formula, space group, theory, theoretical band-gap energy [eV]
TiNH, F-43m, WC, 0.3